Simulation summary

Within HISS, the (110) facet of AuAgIn (I4mm) (9.0 Å film) (remark: doubtful) is found to have an E$_{vac}$ − E$_{F}$ of 4.33 eV. SrMg6AlIn (P4mm) was studied in MS-B86bl, where its atomic volume equals 25.8 Å^3/atom. P$_{Sb}$ (6-fold site) in a sheet of ordered BiSbS$_{1.5}$Se$_{1.5}$ (1 in 12) was studied in BEEF-vdW (remark: doubtful), where its CBM depth below vacuum equals 4.65 eV. Within optPBE-vdW, the (110) surface of WCo3Al2 (P4/mmm) (7.7 Å film) is found to have a density of states within about 0.2 eV of the Fermi energy of 0.838 states/eV per atom. Neutral V$_{Cu}$ in Ba$_{2}$CuGeSi$_{2}$ (Fmmm) (24-atom cell) was studied in HSE06, where its density of states within about 0.4 eV of the Fermi energy equals 0.269 states/eV per atom. Within HSE03, Pd$_{9}$Al$_{2}$Bi (P4/mmm) is found to have a density of states within about 0.4 eV of the Fermi energy of 0.446 states/eV per atom. The (100) facet of ScCoC$_{2}$ (P4/nmm) (15.0 Å film) was studied in LDA, where its calculated bandgap energy equals 0.00 eV. BaFeCoP$_{2}$ (I-4m2) was studied in HSE06, where its density of states within about 0.2 eV of the Fermi energy equals 0.255 states/eV per atom.